At the r²SCAN level, Zr6Ti4CuAg (I4/mmm, #139) shows a D(E) averaged from about 0.4 eV below to about 0.4 eV above E_F of 1.081 states/eV per atom, a maximum phonon frequency at Γ (simulation cell) of 226.7 cm^-1 and an enthalpy of mixing ΔH_mix from the P4/mmm end members Zr3Ti2Ag and Zr3Ti2Cu of 13.55 meV atom⁻¹. According to vdW-DF-cx, ordered Ti4FeZn0.5Cd0.5 (I4/mmm, #139) (-0.75% [001] uniaxial strain) has a D(E) averaged from about 0.4 eV below to about 0.4 eV above E_F of 0.832 states/eV per atom. At the HSE06 level, CrNi4 (I4/m, #87) shows a D(E) averaged from about 0.4 eV below to about 0.4 eV above E_F of 0.650 states/eV per atom. According to BEEF-vdW, Ta3NbS8 (R-3m) (on the lattice of Ta3NbSe8) has a D(E) averaged from about 0.4 eV below to about 0.4 eV above E_F of 0.569 states/eV per atom. According to LDA, SrRu2SiP (I4mm, #107) has a D(E) averaged from about 0.4 eV below to about 0.4 eV above E_F of 0.433 states/eV per atom. At the HSE03 level, Zn3Pt6CoNi2 (C2/m, #12) (in the Mg3Pt6CoNi2 lattice) shows a D(E) averaged from about 0.4 eV below to about 0.4 eV above E_F of 0.284 states/eV per atom, a degree of spin polarisation around E_F of -19.31 % and a maximum site-projected spin moment of 2.602 μ_B. According to v2-sregTM, Ta2WSnSe8 (P3m1, #156) has a D(E) averaged from about 0.4 eV below to about 0.4 eV above E_F of 0.438 states/eV per atom. At the HSEsol level, HfZr5Al3N3 (Cm) (on the lattice of HfZr5Ga3N3) shows a D(E) averaged from about 0.4 eV below to about 0.4 eV above E_F of 0.302 states/eV per atom. According to GGA-PBEsol, HfMoSn2S8 (C2/m, #12) (-0.75% (010) biaxial strain) has a D(E) averaged from about 0.4 eV below to about 0.4 eV above E_F of 0.449 states/eV per atom, a strain energy per atom of 0.641 meV atom⁻¹ and a mean in-plane stress σ_∥ (positive = tensile) of -0.600 GPa. According to GGA-PBEsol, Hf4AgCu (P4/mmm, #123) has a D(E) averaged from about 0.4 eV below to about 0.4 eV above E_F of 0.576 states/eV per atom. At the GGA-PBEsol level, NbSi5C6 (P3m1) shows a D(E) averaged from about 0.4 eV below to about 0.4 eV above E_F of 0.233 states/eV per atom. According to MS-B86bl, WNbGeSi3 (P4/mmm, #123) has a D(E) averaged from about 0.4 eV below to about 0.4 eV above E_F of 0.248 states/eV per atom. At the HSE06 level, A15 Mo3Ge (Pm-3n, #223) shows a D(E) averaged from about 0.4 eV below to about 0.4 eV above E_F of 0.420 states/eV per atom. According to MVS, ordered Ba0.5Ca0.5As6 (Pm, #6) has a D(E) averaged from about 0.4 eV below to about 0.4 eV above E_F of 0.239 states/eV per atom. At the GGA-PBEsol level, CaGa2 (P6_3/mmc, #194) shows a D(E) averaged from about 0.4 eV below to about 0.4 eV above E_F of 0.154 states/eV per atom, a directionally averaged bare plasma frequency of 2.384 eV, a ħω_p,ab of 2.651 eV, a c-axis Drude plasma frequency of 1.730 eV, a (ρλ)_avg over directions of 55.51 10⁻¹⁶ Ω m² and an in-plane ρλ product of 45.99 10⁻¹⁶ Ω m². According to PBEsol+SOC, CuNiO2 (C2/m) has a D(E) averaged from about 0.4 eV below to about 0.4 eV above E_F of 0.406 states/eV per atom, a maximum site-projected spin moment of 1.069 μ_B and a highest atom-resolved orbital moment m_L in absolute value of 0.088 μ_B.